Q: What does PET-OMat-S (machine-learned potential) give for B19 IrW (+1.6% (001) biaxial strain, out-of-plane dimension fixed)?
A: The minimum optical phonon frequency ω_min at the Γ point (imaginary modes negative) is 93.18 1/cm.

Q: What does HSE06 give for PbSSe2TeZn3 (Pm)?
A: The E_f is -0.65 eV/atom.